compound  case  functional  remark  result
In-Ga-Zn oxide (amorphous, 4:1:1 metal atomic ratio)  Ga atom (bonded to 4 O; 3.06 Å from the defect) at interstitial H (charge -1; as a hydroxyl; nearest metals In at 2.6 Å, In at 2.6 Å, In at 2.7 Å, Ga at 3.1 Å and In at 3.1 Å)  HSE06 on r²SCAN geometries  such values missed their lab check; a learned potential made the glass; metals trap two of the electrons, and in HSE06 such forms are almost never as stable as charge +1; includes a lasting rearrangement of the glass  nuclear quadrupole coupling constant C_Q of ⁷¹Ga 12.1 MHz
freestanding Hf<sub>0.5</sub>Zr<sub>0.5</sub>O<sub>2</sub> membrane with (110) faces and 7 cation layers, derived from the tetragonal P42/nmc polymorph  indexed with a = 3.6 Å, b = 3.6 Å, c = 5.2 Å, alternating Hf/Zr layers, no adsorbates  r²SCAN+rVV10  not checked against measurements; the film left that phase as it relaxed, and what it became depends on the search  excess stress per surface in the direction of the 5.06 Å cell edge (positive values tensile) 0.10 N/m; excess stress per surface transverse to the 5.06 Å cell edge (positive values tensile) 2.22 N/m; per-face excess shear stress magnitude along the 5.06 Å cell vector 0.28 N/m